{"formula": "Ta", "sg": "Im-3m, no. 229", "case": "unsupported 1.87-nm-thick nanosheet with (110) faces, made, number of atomic layers: 8, T: 300 K, transport axis: [1-1-1]", "xc": "PBEsol + non-self-consistent spin-orbit coupling on rescaled r2SCAN geometries", "remark": "not checked against measurements", "ballistic conductance per unit width [G₀/nm]": 32.6, "ballistic electrical conductance divided by cross-section area [×10¹⁵ S/m²]": 1.36, "area-normalized ballistic conductance relative to bulk": 0.749, "conductivity normalised by its bulk value at the same constant τ": 0.587}
{"formula": "β-Si3N4", "case": "Si-on-N antisite defect, charge +2, C1 but nearly C3 symmetry, atom: the defect's Si, with 1 N and 3 Si as neighbours", "xc": "RPBE at r2SCAN's lattice", "highest local vibrational mode (LVM) frequency with only this atom allowed to move [cm-1]": 465}
{"formula": "indium gallium oxide (amorphous, 1 In per 5 Ga)", "case": "Ga atom (bonded to 5 O; 3.92 Å from the defect) at interstitial H (charge -1; as H on metal; nearest metals Ga at 1.6 Å, Ga at 2.0 Å, Ga at 2.4 Å, In at 3.1 Å and Ga at 3.2 Å)", "xc": "DFT-r2SCAN", "remark": "such values missed their lab check; a learned potential made the glass; usually not the lowest form at this charge", "⁷¹Ga quadrupolar coupling constant C_Q [MHz]": -23.9, "electric-field-gradient (EFG) asymmetry η": 0.12}
{"formula": "H interstitial in amorphous In-Ga-Zn-O (In:Ga:Zn = 2:3:1)", "case": "EF at CBM, ½H2 as reference state, 174-atom structure no. 2", "xc": "DFT-HSE06", "remark": "a learned potential made the glass; not checked against measurements", "lowest defect formation energy over all sites, charge state +1 [eV]": -1.36, "formation energy of the charge -1 defect at its most stable site, with only hydrides counted in the -1 state [eV]": 0.38}